Computed values

We ran DFT (r2SCAN) on Mg$_{3}$InSc$_{4}$Ni$_{2}$ (Amm2) and found that its formation enthalpy is -0.3 eV per atom.

We ran r²SCAN+D4 on K$_{2}$AuCuSe$_{2}$ (C2/m) (remark: doubtful: it includes the strain energy of another functional's geometry) and found that its formation enthalpy is -0.8 eV per atom.

We ran r²SCAN+D3(BJ) on ZnIn$_{2}$ZrN$_{4}$ (I$\bar{4}$) and found that its formation enthalpy is -0.6 eV per atom.

We ran DFT (r2SCAN) on InGaS$_{2}$Te (Cc) and found that its formation enthalpy is -0.6 eV per atom.